DFT results

r²SCAN+rVV10 with HSE06 band edges predicts that the F-43m HoAuSn(100)/Pm-3m BaSnO3(100) heterointerface (remark: 4f levels left out) has a valence offset (film less substrate) of 3.62 eV and a conduction offset (film less substrate) of 1.08 eV. r²SCAN+rVV10 with HSE06 band edges gives the F-43m GaAs(110)/Pnma SrTa2O6(001) heterointerface, fit 2 a valence offset (film less substrate) of 3.70 eV and a conduction offset (film less substrate) of 0.207 eV. r²SCAN+rVV10 with HSE06 band edges predicts that the Fm-3m CaO(100)/Fm-3m Rb2Se(110) heterointerface, fit 2 has a valence offset (film less substrate) of -0.705 eV and a conduction offset (film less substrate) of 1.98 eV. r²SCAN+rVV10 with HSE06 band edges gives the Pnma SrHfO3(010)/P4mm BaTiO3(100) heterointerface a valence offset (film less substrate) of -0.433 eV and a conduction offset (film less substrate) of 2.03 eV. r²SCAN+rVV10 with HSE06 band edges predicts that R-3m RbHoS2(10-14) on F-43m ZnSe(110) (remark: 4f levels left out) has a valence offset (film less substrate) of -0.143 eV and a conduction offset (film less substrate) of 0.670 eV. r²SCAN+rVV10 with HSE06 band edges gives F-43m GaAs(110) on Fm-3m LaP(100) a valence offset (film less substrate) of -0.355 eV and a conduction offset (film less substrate) of 0.876 eV. r²SCAN+rVV10 with HSE06 band edges gives the Pcca BiGaO3(001)/Pna21 MgSiN2(010) heterointerface a valence offset (film less substrate) of -0.189 eV and a conduction offset (film less substrate) of -2.84 eV. r²SCAN+rVV10 with HSE06 band edges gives the R-3c Ga2O3(0001)/P63/mmc Li3As(0001) heterointerface a valence offset (film less substrate) of -3.21 eV and a conduction offset (film less substrate) of 0.340 eV. r²SCAN+rVV10 with HSE06 band edges predicts that the R-3c Al2O3(0001)/Pbcn CaB2O4(001) heterointerface has a valence offset (film less substrate) of -0.135 eV and a conduction offset (film less substrate) of 0.841 eV. r²SCAN+rVV10 with HSE06 band edges predicts that the Pnma GeSe(100)/F-43m YPtSb(110) heterointerface has a valence offset (film less substrate) of -1.01 eV and a conduction offset (film less substrate) of -0.316 eV. r²SCAN+rVV10 with HSE06 band edges gives the Immm Na2PtO2(011)/I4/mmm Ba4Sb2O(001) heterointerface a valence offset (film less substrate) of -1.78 eV and a conduction offset (film less substrate) of 0.456 eV. r²SCAN+rVV10 with HSE06 band edges predicts that the Pnma MoO3(100)/P-4m2 CdZnTe2(100) [zincblende (110)] heterointerface has a valence offset (film less substrate) of -3.13 eV and a conduction offset (film less substrate) of -1.46 eV. r²SCAN+rVV10 with HSE06 band edges predicts that the Fm-3m TmN(100)/F-43m BeTe(110) heterointerface (remark: 4f levels left out) has a valence offset (film less substrate) of -0.108 eV and a conduction offset (film less substrate) of -1.56 eV. r²SCAN+rVV10 with HSE06 band edges predicts that the P21/c ZnAs2(100)/Fm-3m HgF2(100) heterointerface has a valence offset (film less substrate) of 2.15 eV and a conduction offset (film less substrate) of 0.545 eV. r²SCAN+rVV10 with HSE06 band edges predicts that Pn-3m SiC2N4(100) on C2/m HgCdO2(100) has a valence offset (film less substrate) of -0.188 eV and a conduction offset (film less substrate) of 3.52 eV. r²SCAN+rVV10 with HSE06 band edges gives P63/mmc Al5C3N(0001) on Cm ScAl3N4(010) [wurtzite (11-20)] a valence offset (film less substrate) of 1.14 eV and a conduction offset (film less substrate) of -1.60 eV.